Calculated properties

With DD-RSH-CAM, we obtain for a Vac_O center in Sr2BiScO6 (P21/c) (Wyck. 4e, frac. coords [0.25, 0.71, 0.04]) (remark: further charges may be stable) an E(2+/+) - E_VBM of 2.71 eV, an E_CBM - E(2+/+) of 2.30 eV, an E(+/0) - E_VBM of 2.80 eV and an E_CBM - E(+/0) of 2.21 eV.
With r²SCAN, we obtain for Y_Zr–Y_Hf in hafnium zirconate (Pc) (compositionally ordered alloy) (remark: the host may rearrange around Y_Hf–Y_Zr(+1)) an E(+/0) - E_VBM of -0.01 eV.
Calculations on a Sb_Ga center in Ga8SbAs7 (F-43m) (Wyck. 16e, frac. coords [0.62, 0.62, 0.62]) with DD-RSH-CAM (remark: further charges may be stable) yield an E(2+/+) - E_VBM of 0.57 eV, an E_CBM - E(2+/+) of 0.45 eV, an E(+/0) - E_VBM of 0.88 eV and an E_CBM - E(+/0) of 0.14 eV.
With r2SCAN with HSE06 band edges, we obtain for a C_As center in CaZn2As2 (P-3m1) an E(0/-) - E_VBM of 0.01 eV and an E_CBM - E(0/-) of 1.27 eV.
Calculations on Nb on Hf's site in HfSiO4 (I41/amd) with HSE06 yield an E(+/0) - E_VBM of 3.60 eV, an E_CBM - E(+/0) of 3.63 eV, an E(0/-) - E_VBM of 5.32 eV and an E_CBM - E(0/-) of 1.91 eV.
Calculations on a La_Ca center in insoluble anhydrite (anhydrous calcium sulfate) with r2SCAN with HSE06 band edges yield an E(+/-) - E_VBM of 5.21 eV, an E_CBM - E(+/-) of 2.88 eV, an E(-/3-) - E_VBM of 6.00 eV and an E_CBM - E(-/3-) of 2.09 eV.
With HSE06, we obtain for F on O's site in BaZr(BO3)2 (R-3) an E(+/-) - E_VBM of 4.88 eV and an E_CBM - E(+/-) of 1.17 eV.
Calculations on K_i–C_O in alpha-quartz silicon(IV) oxide (P3221) with HSE06 yield an E(+/0) - E_VBM of 3.40 eV, an E_CBM - E(+/0) of 4.38 eV, an E(0/-) - E_VBM of 4.19 eV and an E_CBM - E(0/-) of 3.60 eV.
With HSE06, we obtain for a Si_i center in benitoite-type BaSi4O9 (remark: further charges may be stable) an E(4+/2+) - E_VBM of 1.72 eV, an E_CBM - E(4+/2+) of 4.46 eV, an E(2+/+) - E_VBM of 3.14 eV, an E_CBM - E(2+/+) of 3.05 eV, an E(+/0) - E_VBM of 4.56 eV and an E_CBM - E(+/0) of 1.63 eV.
With HSE06, we obtain for Si on B's site in Ba3(BO3)P (P63/mmc) an E(+/0) - E_VBM of 0.60 eV, an E_CBM - E(+/0) of 1.67 eV, an E(0/-) - E_VBM of 1.06 eV and an E_CBM - E(0/-) of 1.21 eV.
Calculations on Mg on Y's site in SrY2O4 (Fd-3m) with r2SCAN with HSE06 band edges yield an E(0/-) - E_VBM of 1.17 eV and an E_CBM - E(0/-) of 4.11 eV.
Calculations on interstitial H in NbRhGe (F-43m) with r2SCAN with HSE06 band edges yield an E(+/0) - E_VBM of 1.34 eV and an E_CBM - E(+/0) of 0.00 eV.
Calculations on a S_Zn center in CdZnS2 (P-4m2) with HSE06 yield an E(-/2-) - E_VBM of 1.86 eV and an E_CBM - E(-/2-) of 0.68 eV.
With PBE0, we obtain for H_i–F_O in rutile germanium(IV) oxide (P42/mnm) (remark: at or just beyond a band edge in HSE06) an E(2+/0) - E_VBM of 4.22 eV and an E_CBM - E(2+/0) of 0.24 eV.
With HSE06, we obtain for a Vac_O center in foordite tin niobate (crystallographic site 8f, atomic coordinates (0.07, 0.08, 0.59)) (remark: further charges may be stable) an E(2+/+) - E_VBM of 1.78 eV, an E_CBM - E(2+/+) of 0.72 eV, an E(+/0) - E_VBM of 1.93 eV and an E_CBM - E(+/0) of 0.57 eV.
With DD-RSH-CAM, we obtain for a N_O center in SrCa3Hf4O12 (Pm) (2c (0.69, 0.31, 0.66)) (remark: further charges may be stable) an E(0/-) - E_VBM of 3.30 eV and an E_CBM - E(0/-) of 4.21 eV.
Calculations on N on O's site in Li4Ta3NbO12 (R3) (site 9b at 0.05 0.34 0.61) with DD-RSH-CAM yield an E(3+/2+) - E_VBM of 2.54 eV and an E_CBM - E(3+/2+) of 3.80 eV.
With DD-RSH-CAM, we obtain for a H_i center in Mg2CdSe3 (Cc) an E(+/-) - E_VBM of 2.45 eV and an E_CBM - E(+/-) of 1.22 eV.
With HSE06, we obtain for a Ge_As center in BeAs2 (C2/c) (crystallographic site 8f, atomic coordinates (0.24, 0.31, 0.25)) an E(0/-) - E_VBM of 0.03 eV and an E_CBM - E(0/-) of 0.98 eV.
With HSE06, we obtain for a Se_Zn center in CdZnSe2 (P3m1) (remark: further charges may be stable) an E(+/0) - E_VBM of 0.21 eV, an E_CBM - E(+/0) of 1.55 eV, an E(0/2-) - E_VBM of 1.55 eV and an E_CBM - E(0/2-) of 0.21 eV.
With HSE06, we obtain for O vacancy in GaO (P41212) an E(2+/0) - E_VBM of 1.54 eV, an E_CBM - E(2+/0) of 3.32 eV, an E(0/-) - E_VBM of 3.98 eV, an E_CBM - E(0/-) of 0.88 eV, an E(-/2-) - E_VBM of 4.31 eV and an E_CBM - E(-/2-) of 0.55 eV.
Calculations on a Sn_Sb center in La3Cu3Sb4 (I-43d) with r2SCAN with HSE06 band edges yield an E(0/-) - E_VBM of 0.02 eV and an E_CBM - E(0/-) of 0.51 eV.
With r2SCAN+rVV10 with HSE06 band edges, we obtain for Sn vacancy in CdSnAsP (I212121) an E(2+/0) - E_VBM of 0.00 eV and an E_CBM - E(2+/0) of 0.74 eV.
With r²SCAN, we obtain for H_i–Vac_W in 2H-tungsten(IV) sulfide (P63/mmc) (remark: v_W–H_i(-3) may not be converged; at or just beyond a band edge in HSE06) an E(2-/3-) - E_VBM of 1.22 eV.